Calculated properties

crystal	space group	system	functional	remark	result
tetragonal CoTe	P4/nmm	Ga-on-Co substitution, 1 of 16 replaced	DFT (r2SCAN)	-	density of states within about 0.4 eV of the Fermi energy 0.853 states/eV per atom
cubic Yb₄Os₇Ge₆	Im3̄m	-	r2SCAN+SOC	-	density of states within about 0.4 eV of the Fermi energy 2.062 states/eV per atom
orthorhombic Ta₃B₄	Immm	-	HISS	-	density of states within about 0.4 eV of the Fermi energy 0.223 states/eV per atom
orthorhombic YAu₃	Pmmn	Cu-on-Au substitution (site 1 of 2), 1 of 24 replaced	r2SCAN+SOC	-	density of states within about 0.4 eV of the Fermi energy 0.351 states/eV per atom
cubic LaYRu₄	F4̄3m	Pt-on-Ru substitution, 1 of 16 replaced	hybrid DFT (HSE06)	-	density of states within about 0.4 eV of the Fermi energy 0.673 states/eV per atom
cubic TiMnRuSi	F4̄3m	neutral Ti-on-Mn antisite, 32-site supercell	hybrid DFT (HSE06)	-	density of states within about 0.4 eV of the Fermi energy 0.175 states/eV per atom; spin polarisation near the Fermi level -90.63 %; total spin moment ms of the cell 5 μ_B; maximum local spin moment 1.310 μ_B
trigonal Ir₅Co₉	P3m1	Au-on-Ir substitution (site 3 of 5), 20% Au-doped	optB88-vdW	-	density of states within about 0.4 eV of the Fermi energy 1.222 states/eV per atom; spin polarisation near the Fermi level -14.81 %; total spin moment ms of the cell 14.43 μ_B; maximum local spin moment 1.626 μ_B
Ta3Fe	Pm-3n	Ti substituting for Ta, 1 in 24	DFT (r2SCAN)	-	density of states within about 0.4 eV of the Fermi energy 0.722 states/eV per atom
orthorhombic Pd₅Al₃	Pbam	Sn-on-Pd substitution (next to 6 Al and 7 Pd), 1 of 20 replaced	hybrid DFT (HSE06)	-	density of states within about 0.4 eV of the Fermi energy 0.264 states/eV per atom
Nb5AsTe2	Pm	far pair	hybrid DFT (HSE06)	-	density of states within about 0.4 eV of the Fermi energy 0.457 states/eV per atom
hexagonal BaRh₃Zn₂	P6/mmm	-	BEEF-vdW	-	density of states within about 0.4 eV of the Fermi energy 1.188 states/eV per atom
diamond cubic Sn	-	substitutional Pd dopant, 1 of 32 replaced	r2SCAN+rVV10	-	density of states within about 0.4 eV of the Fermi energy 0.241 states/eV per atom
hexagonal ordered Mg₂PtIn₀.₅Al₀.₅	P6̄m2	Sn-on-In substitution, 1 of 4 replaced	vdW-DF	doubtful	density of states within about 0.4 eV of the Fermi energy 0.260 states/eV per atom
tetragonal CaNi₄AsP₂	P4/mmm	S-on-P substitution, 1 of 8 replaced	DFT (PBEsol)	-	density of states within about 0.4 eV of the Fermi energy 0.627 states/eV per atom
Zr2Fe3Si	P63/mmc	Hf substituting for Zr, 8.33% Hf	hybrid DFT (HSE06)	-	density of states within about 0.4 eV of the Fermi energy 0.481 states/eV per atom; spin polarisation near the Fermi level -22.57 %; total spin moment ms of the cell 33.28 μ_B; maximum local spin moment 2.942 μ_B
Ba2Ti2O5	P4/mmm	-	DFT (r2SCAN)	-	density of states within about 0.4 eV of the Fermi energy 0.370 states/eV per atom
tetragonal Sr₂Cu₃Ga₄Ge	P4̄m2	-	hybrid DFT (HSE06)	-	density of states within about 0.4 eV of the Fermi energy 0.334 states/eV per atom
TaMo3Se8	P-6m2	-	DFT-LDA	-	density of states within about 0.4 eV of the Fermi energy 0.214 states/eV per atom
monoclinic Y₂Co₂Ga	C2/m	Hg-on-Ga substitution, 1 of 6 replaced	DFT (PBEsol)	-	density of states within about 0.4 eV of the Fermi energy 1.034 states/eV per atom; spin polarisation near the Fermi level -9.45 %; maximum local spin moment 0.383 μ_B
Mg3Hf2TaN6	C2/m	neutral Hf-on-Mg antisite (site 1 of 2), 36-atom cell	DFT (r2SCAN)	-	density of states within about 0.4 eV of the Fermi energy 0.142 states/eV per atom
orthorhombic Hf₃Ti₂C₂N₃	Imm2	neutral vacancy on the Hf sublattice (site 3 of 3), 50-site supercell	DFT (r2SCAN)	-	density of states within about 0.4 eV of the Fermi energy 0.230 states/eV per atom
LaCo2BP	I4mm	neutral La vacancy, 25-atom cell	r2SCAN+rVV10	-	density of states within about 0.4 eV of the Fermi energy 0.535 states/eV per atom
tetragonal WMoSn	I4/mmm	-	DFT (r2SCAN)	-	density of states within about 0.4 eV of the Fermi energy 0.350 states/eV per atom
Sr2Mg2SiGe	P4mm	-	hybrid DFT (HSE06)	-	density of states within about 0.4 eV of the Fermi energy 0.057 states/eV per atom